Simulation summary

DFT-PBEsol predicts that Ba3SrSn2O8 [Cm] has a volume of 16 Å³/atom.